Formula  Symmetry  Functional  Result
SnPd4Ba2Sb3  P-4m2, no. 115  r²SCAN  ρλ along the worst axis 39.6 ×10⁻¹⁶ Ω m²
CsHgNO3Cl2  P63/mmc, no. 194  r²SCAN shifted to the HSE06 gap  n(E ⊥ c) at 589 nm 1.70; n (E ∥ c, λ = 589 nm) 1.76
SrV3O8  C2/m  r²SCAN+U  magnetization 0.069 T
Zn2Ir2RuMgY3  Amm2, no. 38  r²SCAN  modulus of rigidity 41.5 GPa; Young's modulus of elasticity 111 GPa; Poisson's ratio (μ) 0.33; density 8.67 g/cm3; bulk modulus −V(∂P/∂V) 109 GPa; elastic anisotropy (universal index) 0.63
LuRa2O3Cl  P4/nmm, no. 129  r²SCAN shifted to the HSE06 gap  long-wavelength index of refraction 1.90; high-frequency dielectric constant ε∞ 3.60; 589 nm refractive index 1.93; long-wavelength birefringence 0.025; Δn at 589 nm 0.027; Abbe value 44
CuHf4N2  Cmcm, no. 63  r²SCAN  real part of the dielectric constant at a wavelength of 633 nm 3.5; absorptive part ε2 of the complex permittivity for 633 nm light 16
Ir2RhMg3YGd2  Amm2, no. 38  r²SCAN  heat of formation -0.67 eV per atom
VRhKS3  P21/m, no. 11  r²SCAN shifted to the HSE06 gap  long-wavelength index of refraction 3.32; high-frequency dielectric constant ε∞ 11.1; 589 nm refractive index 2.78; long-wavelength birefringence 1.309; Δn at 589 nm 1.061; direct optical absorption onset E_onset at 1 μm⁻¹ 1.10 eV
Au3Cs4As  Pmm2, no. 25  r²SCAN  occupation n_5p per Cs atom 6.0; centre of gravity of the occupied Cs 5p states with respect to the Fermi energy -10.01 eV; occupation n_5d per Au atom 9.9; centre of gravity of the occupied Au 5d states with respect to the Fermi energy -3.74 eV; occupation n_4s per As atom 1.8; centre of gravity of the occupied As 4s states with respect to the Fermi energy -10.19 eV
Ti2BaF11  Ima2, no. 46  HSE  maximum absolute site-projected moment within F spheres 0.63 μB
AlInIr2Co2Hf2  P-4m2, no. 115  r²SCAN  absolute value of the spin moment μS at the Co site (SOC included) 1.50 μB
Ni12Fe3Cr  P4/mmm, no. 123  r²SCAN  average QTAIM atomic volume of Cr 9.8 Å3; average QTAIM atomic volume of Fe 10.1 Å3; average QTAIM atomic volume of Ni 11.2 Å3
MnSb2F12  P-1  r²SCAN+U+rVV10  mean combined spin moment of each Mn atom and the polarization it induces 5 μB
FeAg2SrF8  P2/m, no. 10  r²SCAN+U shifted to the HSE06 gap  nb(589 nm) 1.00; refractive index for 589 nm light polarised at an angle of 15° to the a-axis 1.62; n(589 nm) at 21° from c 1.78
C14H13N3O  P21, no. 4  HSE  theoretical Eg (direct) 3.61 eV; theoretical Eg^SOC 3.61 eV
CeAg3Br2Cl6  C2/m  r²SCAN+rVV10  electric field gradient Vzz at Br -31.3 ×10²¹ V/m²; electric field gradient asymmetry η at the bromine nucleus 0.88; Br quadrupolar coupling magnitude 233 MHz; frequency of the uppermost Br NQR line 131 MHz
VCoCs2S4  Fddd, no. 70  r²SCAN+rVV10  total magnetic moment per atom 0.00 μB per atom
PdLaCa  P21/c, no. 14  r²SCAN  reflectance at a wavelength of 450 nm 46 %; reflectance at a wavelength of 550 nm 49 %; reflectance at a wavelength of 633 nm 57 %; reflectance at a wavelength of 650 nm 57 %
Ca9Fe2N8  C2/m  r²SCAN  electron effective mass 4.50 m_e
CrP3O9  P21/c, no. 14  r²SCAN+U  mean combined spin moment of each Cr atom and the polarization it induces 3 μB
CrIn2MgF6  I4/mmm, no. 139  r²SCAN+U  theoretical Eg (direct) 1.03 eV
BiLa2Sb  R-3m, no. 166  r²SCAN+rVV10  average La Bader charge 1.58 e; average Bi Bader charge -1.54 e; average Sb Bader charge -1.62 e
SnCs2Br5Cl  I4mm, no. 107  r²SCAN+rVV10  energy spacing of the two uppermost valence bands 0.06 eV
GaIn4IrLa  P4/mmm, no. 123  r²SCAN  mean atomic volume 23.4 Å3/atom